Simulation summary

BEEF-vdW predicts that Sc_Ni in L12 MnNi3 (1 in 24) (remark: doubtful: it includes the strain energy of another functional's geometry) has a substitution energy of -0.4 eV. DFT-PBEsol gives Cd substituting for Al in ScInAl2N4 in C2/m (1 in 8) (remark: doubtful) a substitution energy of 5.3 eV. DFT-HSE06 predicts that Ge_Pb in PbTi3O7 in P21/m, #11 (1 in 4) (remark: doubtful: it includes the strain energy of another functional's geometry) has a substitution energy of 0.6 eV. DFT-r2SCAN gives As_Si (next to 2 C) in Si4C in I41/amd, #141 (1 in 40) a substitution energy of 0.8 eV. DFT-r2SCAN predicts that Hf substituting for Ta (10-fold site) in Ta2Ni3 in P4/nmm (1 in 16) has a substitution energy of -0.4 eV. DFT-r2SCAN predicts that Mg substituting for Hf in SrHfO3 in Pnma (1 in 8) has a substitution energy of 8.4 eV. r2SCAN+rVV10 predicts that Ge_Zn in stannite Cu2ZnSiTe4 (1 in 4) has a substitution energy of 1.9 eV. DFT-PBEsol predicts that As_Co in fluorite-type cobalt disilicide (1 in 8) has a substitution energy of 2.8 eV. r2SCAN+rVV10 predicts that As_Sb in Sn2Sb2Se5 in P-3m1, #164 (1 in 8) has a substitution energy of 0.5 eV. DFT (LDA) gives P_S (site 1 of 3) in HfPt2S3Se3 in P3m1, #156 (1 in 12) (remark: doubtful: it includes the strain energy of another functional's geometry) a substitution energy of 0.6 eV. r2SCAN+D3(BJ) gives Pd substituting for Mg in geikielite (MgTiO3) in R-3 (1 in 8) a substitution energy of 6.3 eV. DFT-r2SCAN gives Ti_In (4-fold site) in CaMnIn4S8 in R3m, #160 (1 in 8) (remark: not the ground state) a substitution energy of -1.0 eV. PET-OMAD-S (machine-learned potential) predicts that La_Ba in BaCa2Au2 in Cmc21, #36 (1 in 6) has a substitution energy of 0.1 eV. N12 gives Ag_Bi in Ti6ZnBi in P-6m2, #187 (1 in 6) (remark: doubtful: it includes the strain energy of another functional's geometry) a substitution energy of 1.1 eV. r2SCAN+D3(BJ) predicts that Sb_Hf (4-fold site) in HfZrS3Te in P2/m, #10 (1 in 4) has a substitution energy of 4.3 eV. DFT-HSE06 gives Sb substituting for Pd (11-fold site) in Pd2Ge in P31m (1 in 18) a substitution energy of 2.3 eV. DFT-HSE06 gives O substituting for N (site 1 of 3) in Al5BN3As3 in P3m1 (1 in 12) (remark: doubtful: it includes the strain energy of another functional's geometry) a substitution energy of -0.7 eV. DFT-r2SCAN predicts that Ag substituting for Hg (site 2 of 3) in Hg3Zn2Se5 in Cm (1 in 9) has a substitution energy of 0.6 eV. r2SCAN+D3(BJ) predicts that S_N (site 1 of 2) in Y5TiN6 in C2/m, #12 (1 in 18) (remark: doubtful: it includes the strain energy of another functional's geometry) has a substitution energy of 0.6 eV. DFT-r2SCAN gives Sn_Si (3-fold site) in ScRhNiSi3 in C2/m, #12 (1 in 24) a substitution energy of 0.9 eV. PET-OMat-S (machine-learned potential) predicts that In_Ga in GaAl3P2Sb2 in Amm2, #38 (1 in 4) has a substitution energy of 0.2 eV. MACE-MPA-0 (machine-learned potential) gives Cl_Te (4-fold site) in Pt4AgTe8 in I-4m2, #119 (1 in 16) a substitution energy of 0.2 eV. DFT-r2SCAN gives Co_Ta (site 2 of 2) in 6R-tantalum diselenide (1 in 8) (remark: doubtful: it includes the strain energy of another functional's geometry) a substitution energy of 2.3 eV. DFT-HSE06 predicts that Bi_Sn in Pb5Sn2Se7 in P-1, #2 (1 in 4) (remark: doubtful: it includes the strain energy of another functional's geometry) has a substitution energy of 0.5 eV.